Calculated properties

Formula	System	Functional	Mean length of its F-Mg bonds to the surface (before the kick) [Å]	Bader charge of the kicked F (before the kick) [e]	Mean Bader charge of the Mg bonded to it (before the kick) [e]
MgO(100) with 2 F substituted for each O at 5.7 per nm², from the bare surface	recoil ejection of F from the surface, F knocked outward at 0° to the surface normal, no atom higher, 3 F-Mg bonds to the substrate, 1.41 nm² supercell at 0 K	r²SCAN	2.04	-0.87	1.68